DFT results

BaMg2Si2O7 (space group C2/c) (+4.5% biaxial strain in the (001) plane) was studied in DFT-r2SCAN, where its strain energy equals 10.91 meV atom⁻¹ and its mean in-plane stress (negative in compression) equals 1.360 GPa.

UAu2 (space group Cmmm) (+3% biaxial strain in the (001) plane, other dimensions held) was studied in SevenNet-l3i5 (machine-learned potential), where its strain energy equals 31.29 meV atom⁻¹ and its mean in-plane stress (negative in compression) equals 7.253 GPa.

Within DFT-PBEsol, In2Ga3N5 (space group R3m) (-0.5% uniaxial strain along [11-20]) is found to have a strain energy of 0.229 meV atom⁻¹ and a uniaxial stress (+ tensile, − compressive) of -1.031 GPa.

Fe2Ni (space group Immm) (+2% biaxial strain in the (010) plane) was studied in MEAM (force field) (remark: doubtful: it relaxed to a cell whose proportions differ from the given one's by over 8%), where its strain energy equals 5.980 meV atom⁻¹ and its mean in-plane stress (negative in compression) equals 3.686 GPa.